LAK on r2SCAN geometries gives the 24 Zn atoms in amorphous In-Ga-Zn-O (In:Ga:Zn = 1:3:2) (non-defective cell, melt-quench realization 8) (remark: such values missed their lab check; a learned potential made the glass) an all-site mean magnitude of C_Q (eQV_zz/h) for ⁶⁷Zn of 20.8 MHz, a mean absolute ⁶⁷Zn C_Q of the 19 ZnO4 sites of 18.8 MHz and a mean absolute ⁶⁷Zn C_Q of the 3 ZnO5 sites of 16.2 MHz.